DFT results

V_O with added H near the a-HfO2/a-SiO2 interface (1.2 Å into the a-HfO2 from interface 1) was studied in hybrid DFT (HSE06) (remark: one site in one model; a metastable level; the glass itself may hold the carrier; the passivant doesn't stay bonded at the defect; includes a wider rearrangement of the stack; this method missed its lab check), where its defect level (+3/+2) above EV of a-HfO2 equals 4.56 eV. Within TASK, oxygen vacancy near the a-HfO2/a-Al2O3 interface (0.3 Å from interface 2 in a-Al2O3, coordinated by 1 Al and 2 Hf) (remark: one site in one model; a metastable level in HSE06; the same calculation in HSE06 missed its lab check) is found to have a defect level (+1/0) above EV of a-HfO2 of 3.01 eV.